First-principles data

ZrTiCoGe (#26) by r2SCAN meta-GGA → mean distance from Ti to its 7 nearest neighbours 2.727 Å